Simulation summary

Na2 O3 Ti1 (space group P-1, #2) was studied in DFT-HSE06, where its mean atomic volume equals 10.9 Å³ per atom.
Cu1 O1 Sb1 Th1 (space group P4/nmm, #129) was studied in DFT-r2SCAN, where its mean atomic volume equals 18.8 Å³ per atom.
Within DFT-PBEsol, Ca1 Sn1 (space group P4/mmm, #123) is found to have a mean atomic volume of 26.8 Å³ per atom.
Within r2SCAN+rVV10, Na2BeI4 (space group P21) is found to have a mean atomic volume of 32.8 Å³ per atom.
S2 Sc1 Y2 (space group I4/mmm, #139) was studied in DFT-r2SCAN, where its mean atomic volume equals 22.6 Å³ per atom.
Within DFT-r2SCAN, Li6 O9 Si2 Sn1 (space group Cmc21, #36) is found to have a mean atomic volume of 10.4 Å³ per atom.
Al2 Br2 Ga1 Se3 (space group P-3m1, #164) was studied in r2SCAN+D4, where its mean atomic volume equals 27.0 Å³ per atom.
Al1 C1 N1 Si1 (space group P3m1, #156) was studied in r2SCAN+rVV10, where its mean atomic volume equals 10.3 Å³ per atom.
Cu1 Sb1 Te2 (space group R3m, #160) was studied in DFT-HSE06, where its mean atomic volume equals 29.1 Å³ per atom.
Br2 Mg1 (space group Pnma, #62) was studied in r2SCAN+rVV10, where its mean atomic volume equals 26.1 Å³ per atom.
Within r2SCAN+rVV10, O11 S4 (space group P1, #1) is found to have a mean atomic volume of 13.3 Å³ per atom.
Heusler ScNi2In was studied in DFT-PBEsol, where its mean atomic volume equals 14.8 Å³ per atom.
Within r2SCAN+U, Li2 Ni1 O4 Ti1 (space group P2/c, #13) is found to have a mean atomic volume of 8.8 Å³ per atom.
Within DFT-PBE, ordered Ba0.5Sr0.5Al2 (space group F-43m, #216) is found to have a mean atomic volume of 24.7 Å³ per atom.
Ba2 Br6 Hg1 (space group Fm-3m, #225) was studied in DFT-r2SCAN, where its mean atomic volume equals 32.5 Å³ per atom.
Within r2SCAN+rVV10, TaCO4 (space group Cmmm) is found to have a mean atomic volume of 15.1 Å³ per atom.
Within r2SCAN+rVV10, Na1 Te2 Tl1 (space group P-6m2, #187) is found to have a mean atomic volume of 35.0 Å³ per atom.
Within DFT-PBE, LiIrZnAl (space group F-43m) is found to have a mean atomic volume of 13.8 Å³ per atom.
Within DFT-r2SCAN, Cr1 P4 V3 (space group P-6m2, #187) is found to have a mean atomic volume of 13.0 Å³ per atom.
Cr2 Ga1 K1 O8 (space group C2/m, #12) was studied in DFT-r2SCAN, where its mean atomic volume equals 14.8 Å³ per atom.
Within DFT-PBEsol, Li6 Pb1 Si1 (space group P3m1, #156) is found to have a mean atomic volume of 16.8 Å³ per atom.
Within r2SCAN+rVV10, As1 Te1 Zr1 (space group P4/nmm, #129) is found to have a mean atomic volume of 22.3 Å³ per atom.
Cl4 K1 (space group I41/amd, #141) was studied in r2SCAN+rVV10, where its mean atomic volume equals 28.6 Å³ per atom.
NaCaSb (space group Pnma) was studied in r2SCAN+rVV10, where its mean atomic volume equals 28.7 Å³ per atom.